[PBEsol] Al2B3As5 (Cm, #8): mean distance from As to its nearest neighbour = 2.099 Å
[r2SCAN] Cs4Bi2AsCl3 (Cm, #8): mean distance from As to its nearest neighbour = 2.595 Å, mean distance from Bi to its nearest neighbour = 2.595 Å
[r2SCAN] In4Al2B2Sb7As (Amm2, #38): mean distance from As to its nearest neighbour = 2.476 Å